Calculated properties

## wurtzite-stannite Cu2ZnGeS4 in Pmn21
r²SCAN+D3(BJ)-ATM results
computed widest gap in the density of states around EF: 0.958 eV
computed ε(lowest unoccupied) − ε(highest occupied): 0.958 eV
measured: band gap 2.1 eV (orthorhombic)

## Ba3In2O5Cl2 in I4/mmm, chlorine-site iodine (I_Cl), 1 out of 4
mTASK results
computed widest gap in the density of states around EF: 2.782 eV
computed ε(lowest unoccupied) − ε(highest occupied): 2.782 eV